With AM05, we obtain for a C dopant on a N site (C_{N}) (site 1 of 3) in Ga₅AlN₆ [P31m, no. 157] (with 16.7% carbon) (remark: doubtful) a net spin moment of the cell of 0.001 μB and a largest spin moment on one atom of 0.000 μB. Calculations on a neutral Cl vacancy in hexagonal CsMgCl3 [P63/mmc] (30-atom cell) with LDA (remark: doubtful) yield a net spin moment of the cell of 0.000 μB and a largest spin moment on one atom of 0.000 μB. With HSE06, we obtain for a Cd dopant on a Mn site (Cd_{Mn}) (next to 2 Mn and 6 Te) in Mn₃PdTe₄ [C2/m, no. 12] (sublattice concentration 1/12) a net spin moment of the cell of 19.01 μB and a largest spin moment on one atom of 4.411 μB. With LDA, we obtain for a Pb dopant on a Ga site (Pb_{Ga}) in GaAl₃N₄ [P-42m, no. 111] (-3% biaxial strain in the (001) plane, 1/4 doping) a net spin moment of the cell of 0.969 μB and a largest spin moment on one atom of 0.331 μB. With HSE06, we obtain for Al substituting for Si (6-fold site) in SnGe3Si2N8 [R3m] (1 in 4) (remark: doubtful) a net spin moment of the cell of 0.997 μB. Calculations on a Si dopant on an In site (Si_{In}) (next to 1 In and 3 Se) in In₃GaTe₂Se₂ [P3m1, no. 156] (sublattice concentration 1/12) with PBE+D3(BJ) (remark: doubtful) yield a net spin moment of the cell of 0.333 μB and a largest spin moment on one atom of 0.022 μB. Calculations on a neutral Mg-on-Cr antisite (Mg_{Cr}) in spinel MgCr₂O₄ (cell size N_atoms = 28) with PBEsol (remark: not the ground state) yield a net spin moment of the cell of 20 μB and a largest spin moment on one atom of 2.799 μB. With RPBE, we obtain for a neutral vacancy on the Si sublattice (V_{Si}) (site 2 of 2) in Si₃GeO₈ [C2, no. 5] (cell size N_atoms = 24) a net spin moment of the cell of 4 μB and a largest spin moment on one atom of 0.555 μB.